First-principles data

## gas-phase protolysis TaH3Cp2 + HCl → TaH2Cp2Cl + H2
transition-state theory with Eckart tunneling on ωB97M-V//ωB97X-D3(BJ) results
remark: this method missed its lab check on rates
log10(k_∞/k_coll) at 100 °C: -13.1
log10(k_∞/k_coll) at 200 °C: -11.0
log10(k_∞/k_coll) at 300 °C: -9.6
log10(k_∞/k_coll) at 400 °C: -8.6